Compound; Symmetry; Theory; Remark; Average interlayer spacing [Å]
BiSbTe3; Cm; PBE+D3(BJ); -; 10.04
NbTe4W; Cm; PBE+D3(BJ); -; 6.674
FeH4MnO4; P2/m; rVV10; not the ground state; 4.583
PtS2Se2Zr; Pm; PBE+D3(BJ); -; 5.766
CrNbS2Se2; P2/m; rev-vdW-DF2; -; 5.957
ordered In0.5Ga0.5S0.5Se0.5; Cm; PBE+D3(BJ); -; 8.030
HfSnS2Se2; C2/m; PBE+D3(BJ); -; 6.004
Sn2SSe2Te; Pm; r2SCAN+D3(BJ); -; 6.350
HfSe4Ta; C2/m; PBE+D3(BJ); -; 6.093
S6Sn2V; C2/m; PBE+D3(BJ); -; 5.582
In2Ga4SeS5; Cm; r2SCAN+D3(BJ); -; 8.008
CuGaBr4; P2/m; PBE+D3(BJ); -; 6.097
Mo2SeTe3; Pm; PBE+D3(BJ); -; 13.04
PdNb2S3Se3; Cm; PBE+D3(BJ); -; 5.898
Sn2SSe3; P21/m; r2SCAN+D3(BJ); -; 6.170
In4Te2SeS; Cm; PBE+D3(BJ); -; 8.376